First-principles data

KF (space group Fm-3m, no. 225), +2% uniaxial deformation along [001] by DFT-PBEsol → energy relative to the unstrained cell 1.101 meV/atom, uniaxial stress, positive in tension 1.157 GPa
Pb2SnNb3O9 (space group P-3m1, no. 164), +1.6% (0001) biaxial strain by PET-OMAD-S (machine-learned potential) → energy relative to the unstrained cell 3.248 meV/atom, mean in-plane stress, positive in tension 2.487 GPa
InGa2N3 (space group Cm, no. 8), -2% uniaxial deformation along [010] by GFN1-xTB (tight binding) → energy relative to the unstrained cell 2.108 meV/atom, uniaxial stress, positive in tension -2.444 GPa
GaP (space group R-3m, no. 166), +2.4% (0001) biaxial strain by GFN1-xTB (tight binding) → energy relative to the unstrained cell 8.658 meV/atom, mean in-plane stress, positive in tension 2.245 GPa
CdMnSe2 (space group C2/m, no. 12), +0.5% (010) biaxial strain by PET-OMat-S (machine-learned potential) → energy relative to the unstrained cell 0.323 meV/atom, mean in-plane stress, positive in tension 0.457 GPa
TaW (space group P2/m), +1% uniaxial strain along [100], other dimensions held by PET-MAD-S 1.6 (machine-learned potential) → energy relative to the unstrained cell 1.492 meV/atom, uniaxial stress, positive in tension 2.786 GPa
ordered AlAs0.875Sb0.125 (space group Pm, no. 6), -1% (001) biaxial strain by GFN1-xTB (tight binding) → energy relative to the unstrained cell 1.303 meV/atom, mean in-plane stress, positive in tension -0.972 GPa
ordered Ba0.5Sr0.5TiO3 (space group Cm, no. 8), +1.5% (001) biaxial strain by rigid-ion Morse (force field) (remark: doubtful) → energy relative to the unstrained cell 3.858 meV/atom, mean in-plane stress, positive in tension 3.238 GPa